DFT results

CH2CH2CH2C/Ru(0001) by optB88-vdW//rev-vdW-DF2 (remark: the same calculation in rev-vdW-DF2 missed its lab check) -> formation energy with CH4(g) and H2(g) as reference states 2.32 eV